First-principles data

[r2SCAN meta-GGA] diffusion of the pair of substitutional P and a vacancy on Cu sites along the Σ5 (310)[001] symmetric tilt grain boundary in θ-CuAl2 (remark: not checked against measurements): defect formation energy at the boundary minus that of the same defect in bulk CuAl₂ = -0.66 eV
[r2SCAN meta-GGA] non-crystalline In–Ga–Zn oxide with [In]:[Ga]:[Zn] = 1:1:2, O atom (neighbours Ga at 1.85 Å (which has 4 O), Zn at 1.92 Å (5 O), In at 2.04 Å (5 O); 3.28 Å from the defect) at an O vacancy (charge 0; the missing O was bonded to 1 In, 1 Ga and 2 Zn; nearest metals Ga at 1.6 Å, In at 1.6 Å, Zn at 2.7 Å, Zn at 2.9 Å and Ga at 3.1 Å) (remark: such values missed their lab check; a learned potential made the glass): nuclear quadrupole coupling constant C_Q of ¹⁷O = 5.47 MHz, quadrupolar asymmetry = 0.20
[r2SCAN on r2SCAN+rVV10 geometries] pristine copper (111) substrate, surface Cu atom (bonded to H and 9 Cu, and to Al of the adsorbate; 0.1 Å above the adsorbate-free surface's top heavy atom; one of 2 alike) beside intact adsorbed AlH3(NMe3), adsorbed at an areal density of 1.14/nm² (remark: at best metastable, as a reacted form is lower): ground-state q_Bader(Cu) = -0.09 e, Bader charge of Cu with the core hole (hole charge included) = 0.45 e
[DLPNO-CCSD(T)/CBS//B3LYP-D4 plus ωB97M-V/SMD solvation] Si-Si bond cleavage in SiH₂(NH₂)-SiH₃ by OH⁻ in aqueous solution (Si-rich SiN_x cluster model), 1 M etchant, 3 more waters treated explicitly, associative channel (remark: this method missed its lab check): G(product complex) − G(separated reactants) at 25 °C = -95.8 kJ mol⁻¹
[r2SCAN meta-GGA] amorphous In-Ga-Zn oxide (In:Ga:Zn = 1:3:6), Ga atom (bonded to 4 O; 3.54 Å from the defect) at an O vacancy holding one H (charge -1; as H on metal; the missing O was bonded to 4 Zn; nearest metals Zn at 1.6 Å, Zn at 1.8 Å, Zn at 1.8 Å, Zn at 2.3 Å and Zn at 3.1 Å) (remark: such values missed their lab check; a learned potential made the glass; metals trap two of the electrons, and in HSE06 such forms are almost never as stable as charge +1): gallium-71 quadrupolar coupling C_Q = -7.4 MHz, quadrupolar asymmetry = 0.24
[HSE06 hybrid DFT] interstitial H near the interface of non-crystalline SiO₂ on β-Ga₂O₃(-201), 5.9 Å into the amorphous SiO2 from interface 2, bonded to 1 O at charge +1, bonded to 1 Si at charge -1, Fermi level at the VBM of β-Ga2O3, against H2 molecules (remark: one site in one model; its depth differs with its charge; not checked against measurements): E^f (q = +1) = -2.80 eV
[transition-state theory on rev-vdW-DF2 on r2SCAN+rVV10 geometries] amorphous TiSi2O6, one He atom (remark: not checked against measurements; a learned potential made the glass; uncertain by an order of magnitude or more; a real film may be far more permeable): log10 of the permeation coefficient in mol/(m·s·Pa) (low-pressure limit, 25 °C, median of 5 cells) = -18.9, log10 of the permeation coefficient in mol/(m·s·Pa) (low-pressure limit, 200 °C, median of 5 cells) = -16.7, log10 of the permeation coefficient in mol/(m·s·Pa) (low-pressure limit, 400 °C, median of 5 cells) = -15.6, log10 of the permeation coefficient in mol/(m·s·Pa) (low-pressure limit, 900 °C, median of 5 cells) = -14.5
[r2SCAN ΔSCF on r2SCAN+rVV10 geometries] bare Ru(0001), surface Ru atom (bonded to H and 9 Ru; level with the adsorbate-free surface's top heavy atom) beside intact adsorbed 2,2,6,6-tetramethyl-3,5-heptanedione (enol), coverage 0.63 per nm² (remark: its lab check passed, but had no case like this): Ru 3d5/2 BE (vs. EF, one-point calibration to experiment) = 279.62 eV, Ru 3d5/2 BE shift from the substrate signal = -0.37 eV, Ru 3d5/2 initial-state shift vs. the substrate line = -0.31 eV, final-state relaxation term in BE(Ru 3d5/2) − BE(substrate Ru 3d5/2) = -0.06 eV
[LAK on r2SCAN geometries] indium gallium oxide (amorphous, 3 In per 1 Ga), In atom (bonded to 6 O; to 5 O without the defect; 2.56 Å from the defect) at interstitial H (charge -1; as a hydroxyl; nearest metals In at 2.6 Å, In at 2.6 Å, In at 2.7 Å, In at 2.7 Å and In at 3.1 Å) (remark: such values missed their lab check, which had only other elements; a learned potential made the glass; metals trap two of the electrons, and in HSE06 such forms are almost never as stable as charge +1; includes a lasting rearrangement of the glass): quadrupole coupling constant C_Q of ¹¹⁵In = 245 MHz
[r2SCAN+rVV10] clean, distorted cubic TaN(100) surface, surface Ta atom (bonded to 4 N, and to Cl of the adsorbate; 0.1 Å above the adsorbate-free surface's top heavy atom) beside reacted SiCl2 (split into ClSi (on N and Ta) and Cl (on Ta)), adsorbed at an areal density of 0.65/nm² (remark: the thin slab distorts; the surface is metastable, as it has a lower form; includes a rearrangement of the slab; other products may be lower): smallest bond length d(Ta–N) = 2.01 Å, longest Ta–N bond length = 2.27 Å, surface–adsorbate Ta–Cl bond length = 2.62 Å
[r2SCAN molecular dynamics] monolayer of MoS2, one impact of a neutral 25 eV Ne atom, incident along the normal, on a line that passes 1.44 Å from S at the top and 1.89 Å from S at the top, slab at 0 K (remark: not checked against measurements; one trajectory, not a mean): kinetic energy of the transmitted Ne = 2.87 eV, share of its energy that the transmitted Ne keeps = 11.5 %, exit angle of the transmitted Ne (from the normal) = 2 degrees, scattering angle of the transmitted Ne (from its incident direction) = 2 degrees
[HSE06 hybrid DFT] interstitial-type O defect near the boundary of non-crystalline Al₂O₃ on non-crystalline InGaZn₄O₇, within amorphous InGaZn₄O₇, 6.4 Å off interface 2, attached to 3 In in charge state q = 0, to 3 In in charge state q = -2 (remark: one site in one model; the glass itself may hold the carrier; includes a wider rearrangement of the stack; the defect moves or rebonds away from this site; not converged with the cell's size; its depth differs with its charge; this method missed its lab check; includes rebonding): configuration coordinate displacement ΔQ for the 0/-2 transition = 21.8 amu^½ Å